Calculated properties

| compound | symmetry | system | method | result |
|---|---|---|---|---|
| rhombohedral IrCo7Si8 | R3 | Mn(Co) defect (site 3 of 3), 1 in every 14 substituted | HSE06 hybrid DFT | density of states within about 0.4 eV of the Fermi level 0.235 states/eV per atom |
| tetragonal TaWRu2Co4 | P4mm | - | rMS-RPBEl | density of states within about 0.4 eV of the Fermi level 0.728 states/eV per atom |
| tetragonal Sr2AuZn4Sn3 | P-4m2 | - | DFT-LDA | density of states within about 0.4 eV of the Fermi level 0.337 states/eV per atom |
| Hf3Zr3GeSi2 | P-62m | - | r²SCAN+rVV10 | density of states within about 0.4 eV of the Fermi level 0.563 states/eV per atom |
| trigonal ZrRhAs | P31m | H(i)^0 defect, 27 atoms per supercell | DFT (PBEsol) | density of states within about 0.4 eV of the Fermi level 0.516 states/eV per atom |
| L12 Fe3Pt | Pm-3m | Zn substituting for Pt, 25% Zn | PBEsol+SOC | density of states within about 0.4 eV of the Fermi level 1.198 states/eV per atom; net spin moment of the cell 30.95 μB; largest spin moment on one atom 2.497 μB; largest orbital moment on one atom, in size 0.074 μB |
| trigonal Zr3NiCu2Al3 | P31m | Fe(Cu) defect, 1 in every 6 substituted | r2SCAN meta-GGA | density of states within about 0.4 eV of the Fermi level 0.577 states/eV per atom |
| rhombohedral Ca2LaAg2Al7 | R-3m | - | DFT (PBEsol) | density of states within about 0.4 eV of the Fermi level 0.411 states/eV per atom; energy of mixing from Ca3Ag2Al7 and La3Ag2Al7 in the R-3m structure 0.636 meV/atom |
| orthorhombic Fe2Pd5Au | Pbam | Pd(Fe)^0 defect, 32 atoms per supercell | DFT (PBEsol) | density of states within about 0.4 eV of the Fermi level 0.959 states/eV per atom; spin polarisation near the Fermi level -49.42 %; net spin moment of the cell 29.36 μB; largest spin moment on one atom 3.347 μB |
| Ta2V3Co | R-3m | Ti substituting for V, 1 in 12 | DFT (PBEsol) | density of states within about 0.4 eV of the Fermi level 1.050 states/eV per atom |
| rhombohedral Ta2RhC | R-3m | - | MS-B86bl | density of states within about 0.4 eV of the Fermi level 0.540 states/eV per atom |
| Ta3Mo5 | I4mm | - | HSE06 hybrid DFT | density of states within about 0.4 eV of the Fermi level 0.436 states/eV per atom |
| tetragonal Co2NiAl3 | P4/mmm | - | DFT-LDA | density of states within about 0.4 eV of the Fermi level 0.557 states/eV per atom |
| orthorhombic Hf2Zn3In | Fmmm | In(Hf)^0 defect (next to 2 Hf, 2 In and 10 Zn), 36 atoms per supercell | HSE06 hybrid DFT | density of states within about 0.4 eV of the Fermi level 0.352 states/eV per atom |
| tetragonal NbAl | P4/nmm | - | DFT-LDA | density of states within about 0.4 eV of the Fermi level 0.711 states/eV per atom |
| Pt2Se3Te | P2/m | As substituting for Te, 1 in 4 | rVV10 | density of states within about 0.4 eV of the Fermi level 0.297 states/eV per atom |